Simulation summary

Ba4Si2Te7S (#6)
functional: LDA
remark: doubtful: it includes the strain energy of another functional's geometry
energy of mixing from Ba2SiS4 and Ba2SiTe4 in the Ama2 structure: -20.04 meV/atom